First-principles data

Ir(CH2CCH2) adsorbed on the Ir(111) surface precovered with 5.8 × 10^14 N atoms/cm² (1.03 nm² cell) was studied in rev-vdW-DF2, where its shortest bond between an Ir atom of the adsorbate and an Ir atom of the surface equals 2.66 Å, its d_max(Ir-C) within the adsorbate equals 2.13 Å, its d_max(C-H) within the adsorbate equals 1.10 Å and its largest C-C bond length inside the adsorbate equals 1.41 Å.